First-principles data

| formula | case | functional | remark | Ga 2p3/2 core ionization energy (relative to the vacuum level of the surface with no adsorbate, calibrated using one experimental peak) [eV] |
|---|---|---|---|---|
| bare (010) β-Ga$_2$O$_3$ | surface Ga atom (bonded to 3 O, and to O of the adsorbate; level with the adsorbate-free surface's top heavy atom; one of 2 alike) beside reacted H2O2 (split into O2 (on Ga) and 2 × H (on O)), areal coverage of 0.73 per square nanometer | r2SCAN ΔSCF on r2SCAN+rVV10 geometries | its lab check passed, but had no case like this; the surface is metastable, as it has a lower form; its calibration, in a metal, may not carry over; other products may be lower | 1123.41 |
| clean GaN(10-10) | surface Ga atom (bonded to 3 N, and to C of the adsorbate; 0.2 Å above the adsorbate-free surface's top heavy atom) beside reacted SiHMe3 (split into C2H7Si (on N) and CH3 (on Ga)), areal coverage of 1.01 per square nanometer | r2SCAN ΔSCF on r2SCAN+rVV10 geometries | its lab check passed, but had no case like this; its calibration, in a metal, may not carry over; other products may be lower | 1121.87 |